Computed values

With PBE, we obtain for TiC on nitride planes Al·Al·Al·Al·Al·Al·Al·Al·Al·Al·Al·Al on GaN at −1% strain (remark: planes in order from the GaN) a two-dimensional carrier density n$_{2D}$ of 9.45 10¹²/cm², an average Φ$_B$ of 2.17 eV, a minimum nitride-plane buckling Δz$_{min}$ of 0.60 Å, a two-dimensional electron gas (2DEG) depth of 14.0 Å and a subband spacing of 0.329 eV. With GGA-PBEsol, we obtain for HfN/AlN (14 ML)/GaN at −2.4% strain with In in channel layer 4 (remark: planes in order from the GaN) a two-dimensional carrier density n$_{2D}$ of 40.3 10¹²/cm², an average Φ$_B$ of 1.42 eV, a minimum nitride-plane buckling Δz$_{min}$ of 0.59 Å, a two-dimensional electron gas (2DEG) depth of 7.71 Å and a subband spacing of 1.11 eV. With GGA-PBEsol, we obtain for NbN on nitride planes Al·Al·Al·Al·Al·Al·Al on GaN at −2.4% strain, In in channel plane 3 (remark: planes in order from the GaN) a two-dimensional carrier density n$_{2D}$ of 18.2 10¹²/cm², an average Φ$_B$ of 1.79 eV, a minimum nitride-plane buckling Δz$_{min}$ of 0.60 Å, a two-dimensional electron gas (2DEG) depth of 5.76 Å and a subband spacing of 1.18 eV. With PBE, we obtain for the −2.4%-strained AlN/GaN heterojunction with Sc on its 14 ML barrier and In incorporated in channel monolayer 2 (remark: planes in order from the GaN) a two-dimensional carrier density n$_{2D}$ of 36.2 10¹²/cm², an average Φ$_B$ of 1.71 eV, a minimum nitride-plane buckling Δz$_{min}$ of 0.60 Å, a two-dimensional electron gas (2DEG) depth of 3.75 Å and a subband spacing of 1.10 eV. Calculations on TiN on nitride planes Al·Al·Al·Al·Al·Al·Al·Al·Ga·Ga·Ga on GaN at −1% strain, In in channel plane 2 with GGA-PBEsol (remark: planes in order from the GaN) yield a two-dimensional carrier density n$_{2D}$ of 15.4 10¹²/cm², an average Φ$_B$ of 1.78 eV, a minimum nitride-plane buckling Δz$_{min}$ of 0.58 Å, a two-dimensional electron gas (2DEG) depth of 3.64 Å and a subband spacing of 0.919 eV.